With r2SCAN ΔSCF on r2SCAN+rVV10 geometries, we obtain for a surface O atom (bonded to 6 La; 2.0 Å below the adsorbate-free surface's top heavy atom) beside the adsorbed product of the step MoO2Cl2 → MoO2Cl* + Cl* on bare hexagonal La<sub>2</sub>O<sub>3</sub>(0001) surface (surface coverage 0.83 nm⁻²) (remark: its lab check passed, but had no case like this; the substrate's O line converged slowly; the product may have lower forms; a little less sure, as it converged slowly) an oxygen 1s core-electron binding energy shift (ΔCEBE) from the same level in the substrate of -0.35 eV and a final-state component of the O 1s CLS (referenced to the substrate line) of -0.22 eV.
With harmonic transition-state theory on optB88-vdW//rev-vdW-DF2, we obtain for the reaction SiI2N(CH3)2* → SiIN(CH3)2* + I* on Si-terminated TaSi2(10-12) (remark: the same calculation in rev-vdW-DF2 missed its lab check on barriers) a log10 of the forward rate coefficient in s⁻¹ at 200 °C of 9.3, a log10 of the forward rate coefficient in s⁻¹ at 300 °C of 9.9 and a log10 of the forward rate coefficient in s⁻¹ at 400 °C of 10.3.